Simulation summary

formula, case, functional, minimum non-bonding separation of adsorbate C from surface H [angstrom], largest change in C–O bond distance upon adsorption [angstrom]
CO on β-Si3N4(0001) with 6.0 Si-H and 6.0 NH per nm², "coverage 0.67 per nm², intact", r2SCAN+rVV10, 2.74, 0.001